At the GW (G0W0 from PBE) level, cubic strontium titanate ((001) biaxial strain, ε = +2.4%) shows a calculated electronic band gap of 3.01 eV. In experiments on unstrained SrTiO3 (perovskite, Pm-3m), the band gap is 3.1 eV (indirect). At the WC level, Fe$_2$CoPt intermetallic (No. 63) ([010]–[100] shear strain: +4.5%) shows a calculated electronic band gap of 0.00 eV. At the vdW-DF-C09 level, gallium vanadate (No. 65) shows a calculated electronic band gap of 0.37 eV. At the r2SCAN+D3(BJ) level, Ga$_3$InSSe$_3$ (No. 156) ((0001) biaxial strain, ε = +2.4%) shows a calculated electronic band gap of 0.72 eV.